[r2SCAN+rVV10 with HSE06 band edges] Sr2ZnBiP (P21/m), Li on Sr's site, site 2e at 0.19 0.25 0.39, in the growth that favours it most: formation energy with Fermi level at valence band top (charge 0) = 1.48 eV, formation energy with Fermi level at valence band top (charge -1) = 1.49 eV